Simulation summary

According to Boltzmann equation in r²SCAN, with C's mass set to 100, PdHf3C (space group Cmcm, orthorhombic) (temperature: 300, mass of: C, mass: 100.0) (remark: without scattering by electrons; metallic, and in good metals electrons carry most of the heat; the lattice part leaves out scattering by electrons, so may be too high) has a lattice thermal conductivity along b at 300 K by the Boltzmann equation in r2SCAN, with one element's mass changed of 4.32 W/(m K) and a lattice thermal conductivity along c at 300 K by the Boltzmann equation in r2SCAN, with one element's mass changed of 7.41 W/(m K).

At the Boltzmann equation in r²SCAN+rVV10, with Cu's mass set to 200 level, Pt2CuSe4 (space group P2/m, monoclinic) (temperature: 300, mass of: Cu, mass: 200.0) (remark: without scattering by electrons) shows a lattice thermal conductivity along b at 300 K by the Boltzmann equation in r2SCAN, with one element's mass changed of 5.45 W/(m K) and a lattice thermal conductivity along c at 300 K by the Boltzmann equation in r2SCAN, with one element's mass changed of 4.52 W/(m K).

According to Boltzmann equation in r²SCAN, with Se's mass set to 127.6, EuLi2SiSe4 (space group I-42m, tetragonal) (temperature: 300, mass of: Se, mass: 127.6) (remark: without scattering by spins) has a lattice thermal conductivity along b at 300 K by the Boltzmann equation in r2SCAN, with one element's mass changed of 2.25 W/(m K) and a lattice thermal conductivity along c at 300 K by the Boltzmann equation in r2SCAN, with one element's mass changed of 1.77 W/(m K).

According to Boltzmann equation in r²SCAN, with As's mass set to 127.6, Gd3As2Te (space group C2/m, monoclinic) (temperature: 300, mass of: As, mass: 127.6) (remark: without scattering by electrons or spins; metallic, and in good metals electrons carry most of the heat; the lattice part leaves out scattering by electrons, so may be too high) has a lattice thermal conductivity along b at 300 K by the Boltzmann equation in r2SCAN, with one element's mass changed of 9.42 W/(m K) and a lattice thermal conductivity along c at 300 K by the Boltzmann equation in r2SCAN, with one element's mass changed of 10.64 W/(m K).

According to Boltzmann equation in r²SCAN+rVV10, with Li's mass set to 52, CrLiBr4 (space group P2/c, monoclinic) (temperature: 300, mass of: Li, mass: 52.0) (remark: without scattering by spins) has a lattice thermal conductivity along b at 300 K by the Boltzmann equation in r2SCAN, with one element's mass changed of 1.43 W/(m K) and a lattice thermal conductivity along c at 300 K by the Boltzmann equation in r2SCAN, with one element's mass changed of 2.18 W/(m K).

According to Boltzmann equation in r²SCAN+rVV10, with Ga's mass set to 209, GaSc2P (space group Cmcm, orthorhombic) (temperature: 300, grain: 20, mass of: Ga, mass: 209.0) (remark: without scattering by electrons; metallic, and in good metals electrons carry most of the heat; the lattice part leaves out scattering by electrons, so may be too high) has a lattice thermal conductivity along b at 300 K by the Boltzmann equation in r2SCAN, with one element's mass changed of 3.96 W/(m K), a lattice thermal conductivity along c at 300 K by the Boltzmann equation in r2SCAN, with one element's mass changed of 13.89 W/(m K) and a mean lattice thermal conductivity in grains of 20 nm at 300 K by the Boltzmann equation in r2SCAN, with one element's mass changed of 3.79 W/(m K).

At the Boltzmann equation in r²SCAN, with B's mass set to 190 level, Os4CeB4 (space group P4_2/n, tetragonal) (temperature: 300, mass of: B, mass: 190.0) (remark: without scattering by electrons or spins) shows a lattice thermal conductivity along b at 300 K by the Boltzmann equation in r2SCAN, with one element's mass changed of 4.87 W/(m K) and a lattice thermal conductivity along c at 300 K by the Boltzmann equation in r2SCAN, with one element's mass changed of 7.19 W/(m K).

At the Boltzmann equation in r²SCAN, with Ca's mass set to 76.5 level, RuLaCa2O6 (space group Pc, monoclinic) (temperature: 300, mass of: Ca, mass: 76.5) (remark: without scattering by spins) shows a lattice thermal conductivity along b at 300 K by the Boltzmann equation in r2SCAN, with one element's mass changed of 2.26 W/(m K) and a lattice thermal conductivity along c at 300 K by the Boltzmann equation in r2SCAN, with one element's mass changed of 2.34 W/(m K).

According to Boltzmann equation in r²SCAN, with P's mass set to 74.9, Mn2RaP2 (space group I4/mmm, tetragonal) (temperature: 300, mass of: P, mass: 74.9) (remark: without scattering by spins) has a lattice thermal conductivity along b at 300 K by the Boltzmann equation in r2SCAN, with one element's mass changed of 5.67 W/(m K) and a lattice thermal conductivity along c at 300 K by the Boltzmann equation in r2SCAN, with one element's mass changed of 2.89 W/(m K).

At the Boltzmann equation in r²SCAN, with Zr's mass set to 178.5 level, ZrSrP2 (space group R-3m, rhombohedral) (temperature: 300, grain: 20, mass of: Zr, mass: 178.5) (remark: without scattering by electrons; metallic, and in good metals electrons carry most of the heat; the lattice part leaves out scattering by electrons, so may be too high) shows a lattice thermal conductivity along b at 300 K by the Boltzmann equation in r2SCAN, with one element's mass changed of 7.05 W/(m K), a lattice thermal conductivity along c at 300 K by the Boltzmann equation in r2SCAN, with one element's mass changed of 5.25 W/(m K) and a mean lattice thermal conductivity in grains of 20 nm at 300 K by the Boltzmann equation in r2SCAN, with one element's mass changed of 2.83 W/(m K).

At the Boltzmann equation in r²SCAN+rVV10, with Hg's mass set to 112.4 level, In2HgGeAs4 (space group I-42m, tetragonal) (temperature: 300, mass of: Hg, mass: 112.4) (remark: without scattering by electrons; metallic, and in good metals electrons carry most of the heat; the lattice part leaves out scattering by electrons, so may be too high) shows a lattice thermal conductivity along b at 300 K by the Boltzmann equation in r2SCAN, with one element's mass changed of 4.48 W/(m K) and a lattice thermal conductivity along c at 300 K by the Boltzmann equation in r2SCAN, with one element's mass changed of 4.65 W/(m K).

At the Boltzmann equation in r²SCAN, with Bi's mass set to 52.2 level, GdBiTe (space group P4/nmm) (temperature: 300, grain: 50, mass of: Bi, mass: 52.2) (remark: without scattering by electrons or spins; metallic, and in good metals electrons carry most of the heat; the lattice part leaves out scattering by electrons, so may be too high) shows a lattice thermal conductivity along b at 300 K by the Boltzmann equation in r2SCAN, with one element's mass changed of 8.38 W/(m K), a lattice thermal conductivity along c at 300 K by the Boltzmann equation in r2SCAN, with one element's mass changed of 1.85 W/(m K) and a mean lattice thermal conductivity in grains of 50 nm at 300 K by the Boltzmann equation in r2SCAN, with one element's mass changed of 4.66 W/(m K).

According to Boltzmann equation in r²SCAN, with Ca's mass set to 160, Mn3Ca2O8 (space group C2/m, monoclinic) (temperature: 300, mass of: Ca, mass: 160.0) (remark: without scattering by spins) has a lattice thermal conductivity along b at 300 K by the Boltzmann equation in r2SCAN, with one element's mass changed of 10.23 W/(m K) and a lattice thermal conductivity along c at 300 K by the Boltzmann equation in r2SCAN, with one element's mass changed of 12.42 W/(m K).

According to Boltzmann equation in r²SCAN, with O's mass set to 1, Al2Y4O (space group I4/mmm, tetragonal) (temperature: 300, grain: 20, mass of: O, mass: 1.0) (remark: without scattering by electrons; metallic, and in good metals electrons carry most of the heat; the lattice part leaves out scattering by electrons, so may be too high) has a lattice thermal conductivity along b at 300 K by the Boltzmann equation in r2SCAN, with one element's mass changed of 4.49 W/(m K), a lattice thermal conductivity along c at 300 K by the Boltzmann equation in r2SCAN, with one element's mass changed of 1.67 W/(m K) and a mean lattice thermal conductivity in grains of 20 nm at 300 K by the Boltzmann equation in r2SCAN, with one element's mass changed of 1.39 W/(m K).

At the Boltzmann equation in r²SCAN, with N's mass set to 56 level, W5N6 (space group P6_3/mcm, hexagonal) (temperature: 300, grain: 20, mass of: N, mass: 56.0) (remark: without scattering by electrons; metallic, and in good metals electrons carry most of the heat; the lattice part leaves out scattering by electrons, so may be too high) shows a lattice thermal conductivity along b at 300 K by the Boltzmann equation in r2SCAN, with one element's mass changed of 25.56 W/(m K), a lattice thermal conductivity along c at 300 K by the Boltzmann equation in r2SCAN, with one element's mass changed of 18.45 W/(m K) and a mean lattice thermal conductivity in grains of 20 nm at 300 K by the Boltzmann equation in r2SCAN, with one element's mass changed of 6.87 W/(m K).

According to Boltzmann equation in r²SCAN+rVV10, with Te's mass set to 32.1, Cu2TeS (space group P-4m2) (temperature: 300, mass of: Te, mass: 32.1) (remark: without scattering by electrons; metallic, and in good metals electrons carry most of the heat; the lattice part leaves out scattering by electrons, so may be too high) has a lattice thermal conductivity along b at 300 K by the Boltzmann equation in r2SCAN, with one element's mass changed of 6.29 W/(m K) and a lattice thermal conductivity along c at 300 K by the Boltzmann equation in r2SCAN, with one element's mass changed of 7.91 W/(m K).

According to Boltzmann equation in r²SCAN, with Mg's mass set to 127.6, MnMgTe2 (space group P-4m2, tetragonal) (temperature: 300, mass of: Mg, mass: 127.6) (remark: without scattering by spins) has a lattice thermal conductivity along b at 300 K by the Boltzmann equation in r2SCAN, with one element's mass changed of 7.06 W/(m K) and a lattice thermal conductivity along c at 300 K by the Boltzmann equation in r2SCAN, with one element's mass changed of 7.20 W/(m K).

At the Boltzmann equation in r²SCAN, with Na's mass set to 133 level, NaLa6OsI12 (space group R-3) (temperature: 300, mass of: Na, mass: 133.0) (remark: without scattering by spins) shows a lattice thermal conductivity along b at 300 K by the Boltzmann equation in r2SCAN, with one element's mass changed of 0.46 W/(m K) and a lattice thermal conductivity along c at 300 K by the Boltzmann equation in r2SCAN, with one element's mass changed of 0.44 W/(m K).

At the Boltzmann equation in r²SCAN, with S's mass set to 128 level, Gd4NaS5 (space group I4/m, tetragonal) (temperature: 300, mass of: S, mass: 128.0) (remark: without scattering by electrons or spins; metallic, and in good metals electrons carry most of the heat; the lattice part leaves out scattering by electrons, so may be too high) shows a lattice thermal conductivity along b at 300 K by the Boltzmann equation in r2SCAN, with one element's mass changed of 11.79 W/(m K) and a lattice thermal conductivity along c at 300 K by the Boltzmann equation in r2SCAN, with one element's mass changed of 17.43 W/(m K).

According to Boltzmann equation in r²SCAN+rVV10, with Ni's mass set to 1, Ni2Gd2Cl (space group P-6m2, hexagonal) (temperature: 300, mass of: Ni, mass: 1.0) (remark: without scattering by electrons or spins; metallic, and in good metals electrons carry most of the heat; the lattice part leaves out scattering by electrons, so may be too high) has a lattice thermal conductivity along b at 300 K by the Boltzmann equation in r2SCAN, with one element's mass changed of 2.67 W/(m K) and a lattice thermal conductivity along c at 300 K by the Boltzmann equation in r2SCAN, with one element's mass changed of 0.86 W/(m K).

At the Boltzmann equation in r²SCAN, with Cr's mass set to 101.1 level, CrY3O6 (space group R-3, rhombohedral) (temperature: 300, grain: 20, mass of: Cr, mass: 101.1) (remark: without scattering by spins) shows a lattice thermal conductivity along b at 300 K by the Boltzmann equation in r2SCAN, with one element's mass changed of 14.76 W/(m K), a lattice thermal conductivity along c at 300 K by the Boltzmann equation in r2SCAN, with one element's mass changed of 12.05 W/(m K) and a mean lattice thermal conductivity in grains of 20 nm at 300 K by the Boltzmann equation in r2SCAN, with one element's mass changed of 3.90 W/(m K).

According to Boltzmann equation in r²SCAN, with V's mass set to 92.9, scheelite-type VGdO4 (temperature: 300, mass of: V, mass: 92.9) (remark: without scattering by spins) has a lattice thermal conductivity along b at 300 K by the Boltzmann equation in r2SCAN, with one element's mass changed of 7.08 W/(m K) and a lattice thermal conductivity along c at 300 K by the Boltzmann equation in r2SCAN, with one element's mass changed of 5.66 W/(m K).

At the Boltzmann equation in r²SCAN+rVV10, with Se's mass set to 28 level, Si2Se (space group Cmcm, orthorhombic) (temperature: 300, mass of: Se, mass: 28.0) (remark: without scattering by electrons) shows a lattice thermal conductivity along b at 300 K by the Boltzmann equation in r2SCAN, with one element's mass changed of 2.91 W/(m K) and a lattice thermal conductivity along c at 300 K by the Boltzmann equation in r2SCAN, with one element's mass changed of 46.88 W/(m K).

According to Boltzmann equation in r²SCAN, with O's mass set to 21.9, Mg2VO3 (space group P-3m1) (temperature: 300, mass of: O, mass: 21.9) (remark: without scattering by spins) has a lattice thermal conductivity along b at 300 K by the Boltzmann equation in r2SCAN, with one element's mass changed of 40.87 W/(m K) and a lattice thermal conductivity along c at 300 K by the Boltzmann equation in r2SCAN, with one element's mass changed of 28.28 W/(m K).